First-principles data

Task: estimate the optB86b-vdW result for URhGa<sub>5</sub> (P4/mmm) (+2.4% uniaxial strain along [100]).
Answer: near-Fermi-level density of states (DOS, window half-width ≈ 0.2 eV) 0.638 states/eV per atom